Calculated properties

r2SCAN predicts that Re5Ga (Cmmm) (-3% biaxial strain in the (100) plane) has a longest Re bond length in the first coordination shell of 2.833 Å and an ε_zz (z normal to the (100) plane) of 3.472 %.
r2SCAN predicts that Rh2Re (Cmcm, #63) has a longest Re bond length in the first coordination shell of 2.723 Å.